Calculated properties

Compound, Symmetry, Theory, Nearest neighbours (Mg–Cl) [Å], Nearest neighbours (In–Cl) [Å], Nearest neighbours (Na–Cl) [Å]
NaMg2In2Cl7, "C2/m, monoclinic", r2SCAN+rVV10, 2.45, 3.04, 3.37